- 2H-MoSe2 in P63/mmc, interstitial Ar: r2SCAN+rVV10 distance from the Ar atom to its nearest neighbour, Se (charge 0) 2.76 Å